With r2SCAN meta-GGA, we obtain for La2Au4GeBi (P-3m1) a C11 of 110 GPa, a C12 of 89.3 GPa, a C13 of 64.2 GPa, a C33 of 95.2 GPa, a C44 of 21.3 GPa and a C14 of -0.5 GPa.
With r2SCAN+rVV10, we obtain for C18H16O4S2 (P-1) a C24 of -0.5 GPa, a C25 of 0.7 GPa, a C26 of 0.4 GPa, a C34 of -1.5 GPa, a C35 of 6.7 GPa and a C36 of -0.6 GPa.
Calculations on Fe2O(CO3)2 (P321) with r2SCAN+U yield a C11 of 36.1 GPa, a C12 of 10.6 GPa, a C13 of 6.9 GPa, a C33 of 7.3 GPa, a C44 of 3.4 GPa and a C14 of 2.1 GPa.
With r2SCAN meta-GGA, we obtain for TiVZn (P2_1/m) a C46 of 7.8 GPa.
Calculations on KAg3Te2 (C2/m) with r2SCAN+rVV10 (remark: elastically unstable) yield a C11 of 62.1 GPa, a C12 of 14.8 GPa, a C13 of 23.4 GPa, a C22 of 64.2 GPa, a C23 of 22.6 GPa and a C33 of 40.4 GPa.
Calculations on Sr3Ti2MoO9 (C2/m) with r2SCAN+U yield a C46 of 24.6 GPa.
With r2SCAN meta-GGA, we obtain for BaGeWO6 (P-31c) a C11 of 229 GPa, a C12 of 115 GPa, a C13 of 55.2 GPa, a C33 of 115 GPa, a C44 of 34.7 GPa and a C15 of 20.1 GPa.
Calculations on PdPt2Zn (Cmmm) with r2SCAN meta-GGA yield a C44 of 98.6 GPa, a C55 of 59.6 GPa and a C66 of 89.9 GPa.